Crystal, Space group, Case, Theory, Result
Zr5Te4, I4/m, "In substituting for Zr (12-fold site), 1 in 15", DFT (r2SCAN), lattice constant a 10.94 Å; lattice constant c 3.801 Å; mean distance from the doped site to its 12 nearest neighbours 3.192 Å; change in volume per atom -0.593 %
BeH2, "I-42d, tetragonal", "(110) facet, t_film = 13.9 Å", hybrid DFT (HSE06), calculated smallest direct gap 5.565 eV